Calculated properties

crystal & symmetry & functional & remark & energy relative to the composition-weighted average of Sc₃BIn and Sc₃BSn in their Pm3̄m forms [meV per atom] \\
\hline
Sc₉B₃InSn₂ & No. 164 & TPSS & doubtful: it includes the strain energy of another functional's geometry & -5.362 \\